- L10 PdAu: GGA-PBE (remark: doubtful: it includes the strain energy of another functional's geometry) energy of mixing from Pd and Au in the Fm-3m structure -81.30 meV/atom